Formula & Space group & System & Method & Calculated bandgap energy [eV] \\
\hline
MgAl2Te4 & I422 & - & HSE06 & 0.28 \\
CsRbMg$_{3}$SiAs$_{4}$ & P2, no. 3 & shear strain of +1.5% between the [010] and [100] directions & HSE06 & 1.74 \\
Ru$_{3}$Rh & P6$_{3}$/mmc, no. 194 & - & HISS+SOC & 0.00 \\
RhPt$_{3}$ & P4/mmm, no. 123 & - & HSEsol & 0.00 \\
LuTaN$_{2}$O & Ima2, no. 46 & same cell size and shape as LaTaN$_{2}$O & DSH+SOC & 2.62 \\
TiIrCoAl & F$\bar{4}$3m, no. 216 & same cell size and shape as HfIrCoAl & r2SCAN & 0.00 \\
Be$_{8}$SeO$_{7}$ & P3m1, no. 156 & - & vdW-DF3-opt2 & 4.30 \\
TlSiS$_{3}$ & P$\bar{3}$1m, no. 162 & - & r²SCAN+D4 & 0.56 \\
Si11C & P3m1 & - & optPBE-vdW & 0.00 \\
PtHgF6 & R-3 & - & evGW0@r²SCAN & 4.74 \\
Rb4SSe & P4/mmm & +1% biaxial strain in the (001) plane & WC & 1.91 \\
Mg2TiO4 & P-3m1 & +1.5% shear strain between [1-100] and [0001] & HSE06 & 6.05 \\